Calculated properties

1. cubic AuAl7 (Fm-3m, #225): r²SCAN EFG tensor eigenvalue V_zz for Au 0.00 ×10²¹ V/m²
2. cubic NiInCr4Se8 (F-43m, #216): r²SCAN bulk-to-shear modulus ratio 2.27, longitudinal sound velocity 4.53 km s⁻¹, shear sound velocity 2.39 km s⁻¹, average elastic wave velocity v_m 2.67 km s⁻¹, Debye temperature 287 K, κ_ph,min 0.67 W m-1 K-1
3. triclinic Ba2CoF6 (P-1, #2): r2SCAN+U Curie point 38 K, magnetic transition temperature (MFA) 92 K, Curie–Weiss temperature -93 K, spin-wave bandwidth 16 meV
4. Ca5Ag (Pnma): r²SCAN Ca 3d PDOS at E_F (states/eV/Ca atom) 0.73, Ag 4d PDOS at E_F (states/eV/Ag atom) 0.023
5. trigonal cerium(III) oxide (Ce2O3) (P-3m1, #164): r2SCAN+U effective hole mass along the crystallographic c axis 17 mₑ
6. orthorhombic Na4TaN3 (Ibca, #73): r²SCAN EFG tensor eigenvalue V_zz for Ta 8.36 ×10²¹ V/m², tantalum electric field gradient (EFG) asymmetry parameter 0.77, magnitude of e²qQ/h at the Ta site 641 MHz, position of the highest-frequency peak in the tantalum NQR spectrum 129 MHz
7. Cs2Sb4O11 (C2/m): r²SCAN average Bader volume per Cs atom 34.9 Å^3, average Bader volume per Sb atom 9.2 Å^3, average Bader volume per O atom 15.1 Å^3
8. LaAuInGa (F-43m): r²SCAN number of 4p electrons per gallium atom in filled states 1.8, occupied Ga 4p band center relative to the Fermi level -2.62 eV
9. tetragonal V5CrSi2 (P-4m2, #115): r²SCAN NN V–V separation 2.30 angstrom, closest V–Cr contact distance 2.32 angstrom, closest V–Si contact distance 2.59 angstrom
10. triclinic PbY6O12 (P-1, #2): r2SCAN shifted to the HSE06 gap static index of refraction (electronic only) 2.26, high-frequency relative permittivity 5.11, real refractive index (589 nm) 3.08, optical birefringence (λ → ∞) 0.623, birefringence at 589 nm 1.807, direct optical absorption onset E_onset at 1 μm⁻¹ 1.89 eV
11. orthorhombic MnNi4Pt (Cmmm, #65): r²SCAN absorption cross section per unit volume of a small sphere in water from 400 to 700 nm 14 μm²/μm³, absorption cross section per unit volume of a small sphere in water from 700 to 1350 nm 4.0 μm²/μm³
12. monoclinic tantalum oxytribromide (TaOBr3) (C2/m, #12): r2SCAN+rVV10 shifted to the HSE06 gap static index of refraction (electronic only) 2.20, high-frequency relative permittivity 4.86, real refractive index (589 nm) 2.33, optical birefringence (λ → ∞) 0.168, birefringence at 589 nm 0.215, V-number 12